Cr2Fe3Si3O12 in #9 / r2SCAN+U / mean Bader charge on iron atoms: 1.53 e / mean Bader charge on chromium atoms: 1.94 e / mean Bader charge on silicon atoms: 3.30 e / mean Bader charge on oxygen atoms: -1.53 e
Zn5Cu2Ni in #139 / DFT (r2SCAN) / mean Bader charge on nickel atoms: -0.31 e / mean Bader charge on copper atoms: -0.15 e / mean Bader charge on zinc atoms: 0.12 e
NaTl2Cr3F12 in C2/m / r2SCAN+U / mean Bader charge on sodium atoms: 0.92 e / mean Bader charge on thallium atoms: 0.90 e / mean Bader charge on chromium atoms: 2.07 e / mean Bader charge on fluorine atoms: -0.75 e
Ca5Sr in #65 / DFT (r2SCAN) / mean Bader charge on strontium atoms: 0.88 e / mean Bader charge on calcium atoms: -0.18 e
Y2FeIr4Si3 in P-4m2 / DFT (r2SCAN) / mean Bader charge on yttrium atoms: 1.82 e / mean Bader charge on iron atoms: 0.50 e / mean Bader charge on iridium atoms: -1.85 e / mean Bader charge on silicon atoms: 1.08 e
Au2CuMn in #225 / DFT (r2SCAN) / mean Bader charge on manganese atoms: 1.05 e / mean Bader charge on copper atoms: 0.30 e / mean Bader charge on gold atoms: -0.67 e
InAuScY in #216 / DFT (r2SCAN) / mean Bader charge on yttrium atoms: 1.64 e / mean Bader charge on scandium atoms: 1.52 e / mean Bader charge on gold atoms: -1.81 e / mean Bader charge on indium atoms: -1.35 e
Ru2AsP3 in #6 / DFT (r2SCAN) / mean Bader charge on ruthenium atoms: 0.14 e / mean Bader charge on arsenic atoms: 0.03 e / mean Bader charge on phosphorus atoms: -0.11 e
AgYSrBr6 in #163 / r2SCAN+rVV10 / mean Bader charge on silver atoms: 0.54 e / mean Bader charge on strontium atoms: 1.61 e / mean Bader charge on yttrium atoms: 2.11 e / mean Bader charge on bromine atoms: -0.71 e
PdBa5O in #15 / DFT (r2SCAN) / mean Bader charge on barium atoms: 0.68 e / mean Bader charge on palladium atoms: -1.92 e / mean Bader charge on oxygen atoms: -1.50 e
Zn6Cu5Mn in #71 / DFT (r2SCAN) / mean Bader charge on manganese atoms: 0.52 e / mean Bader charge on copper atoms: -0.20 e / mean Bader charge on zinc atoms: 0.08 e
FeNi3 in Imm2 / DFT (r2SCAN) / mean Bader charge on iron atoms: 0.40 e / mean Bader charge on nickel atoms: -0.13 e
HfRu6Ga5 in Cmmm / DFT (r2SCAN) / mean Bader charge on hafnium atoms: 1.65 e / mean Bader charge on ruthenium atoms: -0.66 e / mean Bader charge on gallium atoms: 0.46 e
Ni3ZrSi2 in #191 / DFT (r2SCAN) / mean Bader charge on zirconium atoms: 1.67 e / mean Bader charge on nickel atoms: -0.59 e / mean Bader charge on silicon atoms: 0.05 e
barium stannate (BaSnO3) in #166 / DFT (r2SCAN) / mean Bader charge on barium atoms: 1.63 e / mean Bader charge on tin atoms: 2.49 e / mean Bader charge on oxygen atoms: -1.37 e
BeCs4Sb2 in #166 / r2SCAN+rVV10 / mean Bader charge on cesium atoms: 0.70 e / mean Bader charge on beryllium atoms: 1.35 e / mean Bader charge on antimony atoms: -2.08 e
Y5PTe4 in I4/mmm / r2SCAN+rVV10 / mean Bader charge on yttrium atoms: 1.64 e / mean Bader charge on phosphorus atoms: -2.11 e / mean Bader charge on tellurium atoms: -1.53 e
Ni3MgSi2 in #194 / DFT (r2SCAN) / mean Bader charge on magnesium atoms: 1.64 e / mean Bader charge on nickel atoms: -0.71 e / mean Bader charge on silicon atoms: 0.25 e
CaZn(AsO4)F in C2/c / DFT (r2SCAN) / mean Bader charge on calcium atoms: 1.67 e / mean Bader charge on zinc atoms: 1.47 e / mean Bader charge on arsenic atoms: 2.80 e / mean Bader charge on oxygen atoms: -1.29 e / mean Bader charge on fluorine atoms: -0.79 e
Ag2AsTeS4 in #1 / r2SCAN+rVV10 / mean Bader charge on silver atoms: 0.45 e / mean Bader charge on arsenic atoms: 0.83 e / mean Bader charge on tellurium atoms: 0.77 e / mean Bader charge on sulfur atoms: -0.63 e
C18H34Ge4S2 in #2 / r2SCAN+rVV10 / mean Bader charge on germanium atoms: 1.17 e / mean Bader charge on carbon atoms: -0.34 e / mean Bader charge on hydrogen atoms: 0.03 e / mean Bader charge on sulfur atoms: 0.20 e
In5TlSe7 in #11 / r2SCAN+rVV10 / mean Bader charge on thallium atoms: 0.60 e / mean Bader charge on indium atoms: 1.08 e / mean Bader charge on selenium atoms: -0.86 e
MgO6H12I8 in #2 / r2SCAN+rVV10 / mean Bader charge on magnesium atoms: 1.79 e / mean Bader charge on oxygen atoms: -1.27 e / mean Bader charge on hydrogen atoms: 0.61 e / mean Bader charge on iodine atoms: -0.18 e
MoSr2O5 in #12 / DFT (r2SCAN) / mean Bader charge on strontium atoms: 1.61 e / mean Bader charge on molybdenum atoms: 2.69 e / mean Bader charge on oxygen atoms: -1.18 e